Calculated properties

With r²SCAN, we obtain for V$_{\mathrm{Au}}^{0}$ (site 2 of 7) in PdAu$_{14}$In (Amm2) (32-atom cell) a mean outward relaxation of the nearest neighbours around the defect of -0.050 Å and a maximum host-atom displacement of 0.093 Å.

With r²SCAN, we obtain for Nb$_{\mathrm{Ru}}^{0}$ (next to 4 Al, 3 Nb and 1 Ti) in Ti$_{2}$NbRu$_{6}$Al$_{3}$ (P-3m1) (36-atom cell) a mean outward relaxation of the nearest neighbours around the defect of 0.107 Å and a maximum host-atom displacement of 0.237 Å.

Calculations on Au$_{\mathrm{La}}^{0}$ in CaLaAuSn (F-43m) (32-atom cell) with r²SCAN yield a mean outward relaxation of the nearest neighbours around the defect of -0.276 Å and a maximum host-atom displacement of 0.339 Å.

With r²SCAN, we obtain for a neutral Se vacancy (site 1 of 2) in Cd2Hg3S3Se2 (Imm2) (30-atom cell) a mean outward relaxation of the nearest neighbours around the defect of -0.316 Å and a maximum host-atom displacement of 1.010 Å.

With GGA-PBEsol, we obtain for V$_{\mathrm{Co}}^{0}$ in Ba$_{2}$UCoS$_{6}$ (Fm-3m) (40-atom cell) a mean outward relaxation of the nearest neighbours around the defect of 0.077 Å and a maximum host-atom displacement of 0.077 Å.

Calculations on Sn$_{\mathrm{S}}^{0}$ (site 8 of 8) in Hf$_{2}$TiSnS$_{8}$ (P3m1) (36-atom cell) with r2SCAN+D3(BJ) yield a mean outward relaxation of the nearest neighbours around the defect of 0.040 Å and a maximum host-atom displacement of 0.217 Å.

Calculations on neutral vanadium on the titanium site in Ti$_{2}$V$_{2}$C$_{3}$N (R-3m) (32-atom cell) with r²SCAN yield a mean outward relaxation of the nearest neighbours around the defect of -0.018 Å and a maximum host-atom displacement of 0.060 Å.

With r²SCAN, we obtain for V$_{\mathrm{B}}^{0}$ (site 2 of 2) in Al$_{3}$B$_{2}$P$_{5}$ (R3m) (30-atom cell) a mean outward relaxation of the nearest neighbours around the defect of 0.168 Å and a maximum host-atom displacement of 0.434 Å.

Calculations on V$_{\mathrm{Pt}}^{0}$ (site 2 of 2) in TiPt$_{3}$Se$_{8}$ (P-3m1) (36-atom cell) with r2SCAN+D3(BJ) yield a mean outward relaxation of the nearest neighbours around the defect of -0.180 Å and a maximum host-atom displacement of 0.599 Å.

Calculations on V$_{\mathrm{Hf}}^{0}$ (next to 2 Hf, 2 In and 10 Zn) in Hf$_{2}$Zn$_{3}$In (Fmmm) (36-atom cell) with r²SCAN yield a mean outward relaxation of the nearest neighbours around the defect of 0.000 Å and a maximum host-atom displacement of 0.247 Å.

Calculations on V$_{\mathrm{Pd}}^{0}$ (next to 8 Pd and 4 Y) in LaYPd$_{6}$ (P4/mmm) (32-atom cell) with r²SCAN yield a mean outward relaxation of the nearest neighbours around the defect of -0.013 Å and a maximum host-atom displacement of 0.040 Å.

With r²SCAN, we obtain for Va$_{\mathrm{Ti}}^{0}$ in Ti$_{2}$V$_{11}$ (R-3m) (52-atom cell) a mean outward relaxation of the nearest neighbours around the defect of 0.014 Å and a maximum host-atom displacement of 0.178 Å.

With r²SCAN, we obtain for V$_{\mathrm{P}}^{0}$ (site 4 of 5) in In$_{7}$P$_{5}$Sb$_{2}$ (R3m) (42-atom cell) a mean outward relaxation of the nearest neighbours around the defect of -0.282 Å and a maximum host-atom displacement of 0.467 Å.

Calculations on V$_{\mathrm{La}}^{0}$ (14-fold site) in La$_{4}$Sn$_{2}$O (P2$_{1}$/m) (28-atom cell) with r²SCAN yield a mean outward relaxation of the nearest neighbours around the defect of 0.116 Å and a maximum host-atom displacement of 0.274 Å.

Calculations on V$_{\mathrm{Na}}^{0}$ (16-fold site) in Na$_{6}$CoSe$_{4}$ (P6$_{3}$mc) (44-atom cell) with r²SCAN yield a mean outward relaxation of the nearest neighbours around the defect of -0.035 Å and a maximum host-atom displacement of 0.266 Å.

Calculations on a neutral Pt vacancy (site 2 of 4) in SrPt4ZnSb (P-1) (42-atom cell) with r²SCAN yield a mean outward relaxation of the nearest neighbours around the defect of -0.100 Å and a maximum host-atom displacement of 0.502 Å.

Calculations on neutral vanadium on the aluminum site in Zr$_{2}$VAl$_{3}$ (R-3m) (24-atom cell) with r²SCAN yield a mean outward relaxation of the nearest neighbours around the defect of -0.071 Å and a maximum host-atom displacement of 0.172 Å.

Calculations on V$_{\mathrm{Ge}}^{0}$ (site 2 of 2) in SnGe$_{2}$Te$_{3}$ (P3m1) (24-atom cell) with r2SCAN+rVV10 yield a mean outward relaxation of the nearest neighbours around the defect of 0.020 Å and a maximum host-atom displacement of 0.372 Å.

With HSE, we obtain for V$_{\mathrm{Ba}}^{0}$ (6-fold site) in Ba$_{2}$SiS$_{4}$ (barium orthothiosilicate) (Ama2) (28-atom cell) a mean outward relaxation of the nearest neighbours around the defect of 0.086 Å and a maximum host-atom displacement of 0.566 Å.

With r²SCAN, we obtain for V$_{\mathrm{Rh}}^{0}$ (next to 10 Pt and 2 Rh) in Rh$_{3}$Pt$_{5}$ (I4/mmm) (32-atom cell) a mean outward relaxation of the nearest neighbours around the defect of -0.042 Å and a maximum host-atom displacement of 0.057 Å.

Calculations on V$_{\mathrm{Ni}}^{0}$ (site 3 of 5) in MnNi$_{14}$As (P4/mmm) (32-atom cell) with r²SCAN yield a mean outward relaxation of the nearest neighbours around the defect of -0.021 Å and a maximum host-atom displacement of 0.026 Å.

With r²SCAN, we obtain for a neutral Nb vacancy (site 4 of 5) in TaNb14Rh (P4/mmm) (32-atom cell) a mean outward relaxation of the nearest neighbours around the defect of -0.100 Å and a maximum host-atom displacement of 0.102 Å.

Calculations on Ga$_{\mathrm{Zr}}^{0}$ in Zr$_{2}$GaSb$_{3}$ (P-4m2) (24-atom cell) with r²SCAN yield a mean outward relaxation of the nearest neighbours around the defect of 0.050 Å and a maximum host-atom displacement of 0.188 Å.

With r2SCAN+rVV10, we obtain for a neutral Br vacancy (site 2 of 2) in WTlOBr4 (C2/m) (28-atom cell) a mean outward relaxation of the nearest neighbours around the defect of 0.341 Å and a maximum host-atom displacement of 0.341 Å.